optB88-vdW run on PtGe2 (P-1), neutral Pt vacancy, 36-atom cell, Ge-rich (remark: doubtful: it includes the strain energy of another functional's geometry) finished: formation enthalpy = 1.39 eV